gas-phase ligand exchange Cu(acac)2 + Si2H6 → CuH(acac) + CH3C(O)CHC(CH3)OSiH2SiH3, acac: acetylacetonate
functional: transition-state theory with Eckart tunneling on r²SCAN-D4//ωB97X-D3(BJ)
remark: not checked against measurements; a lower saddle may exist
log10 of the high-pressure-limit rate constant (cm³ molecule⁻¹ s⁻¹) at 100 °C: -25.9
log10 of the high-pressure-limit rate constant (cm³ molecule⁻¹ s⁻¹) at 200 °C: -23.5
log10 of the high-pressure-limit rate constant (cm³ molecule⁻¹ s⁻¹) at 300 °C: -22.0
log10 of the high-pressure-limit rate constant (cm³ molecule⁻¹ s⁻¹) at 400 °C: -20.9

gas-phase proton-transfer reaction AlH(CH3)2 + H2O2 → AlH(CH3)(OOH) + CH4
functional: transition-state theory with Eckart tunneling on PW6B95-D3(BJ)//ωB97X-D3(BJ)
remark: the same calculation in ωB97M-V missed its lab check on rates; overstated, as the saddle lies below the reactants
log10 of the high-pressure-limit rate constant (cm³ molecule⁻¹ s⁻¹) at 100 °C: -13.9
log10 of the high-pressure-limit rate constant (cm³ molecule⁻¹ s⁻¹) at 200 °C: -13.9
log10 of the high-pressure-limit rate constant (cm³ molecule⁻¹ s⁻¹) at 300 °C: -13.9
log10 of the high-pressure-limit rate constant (cm³ molecule⁻¹ s⁻¹) at 400 °C: -13.9

gas-phase oxidative-addition pathway from PtCl2(CO)2 + PH3 to PtH(PH2)Cl2(CO)2
functional: transition-state theory with Eckart tunneling on CCSD(T)//ωB97X-D3(BJ)
remark: the same calculation in ωB97M-V missed its lab check on rates; may be far slower at low pressure; its basis overbinds saddles with such heavy atoms, so the barrier is probably too low
log10 of the high-pressure-limit rate constant (cm³ molecule⁻¹ s⁻¹) at 100 °C: -32.9
log10 of the high-pressure-limit rate constant (cm³ molecule⁻¹ s⁻¹) at 200 °C: -28.7
log10 of the high-pressure-limit rate constant (cm³ molecule⁻¹ s⁻¹) at 300 °C: -26.0
log10 of the high-pressure-limit rate constant (cm³ molecule⁻¹ s⁻¹) at 400 °C: -24.0

gas-phase abstraction Rh(MeCp)(chd) + Cl → Rh(cyclo[C(CH2)CHCHCHCH])(chd) + HCl, chd: 1,3-cyclohexadiene
functional: transition-state theory with Eckart tunneling on ωB97M-V//ωB97X-D3(BJ)
remark: not checked against measurements; in ωB97M-V at 300 °C it's limited by collisions, so only an upper bound; a lower saddle may exist; overstated, as the saddle lies below the reactants; the pair may be trapped as a complex
log10 of the high-pressure-limit rate constant (cm³ molecule⁻¹ s⁻¹) at 100 °C: -9.4
log10 of the high-pressure-limit rate constant (cm³ molecule⁻¹ s⁻¹) at 200 °C: -9.4
log10 of the high-pressure-limit rate constant (cm³ molecule⁻¹ s⁻¹) at 300 °C: -9.5
log10 of the high-pressure-limit rate constant (cm³ molecule⁻¹ s⁻¹) at 400 °C: -9.8